Calculated properties

PET-OMat-S (machine-learned potential) gives GeTiO3 in R-3, #148 a volume per atom of 15 Å³ per atom.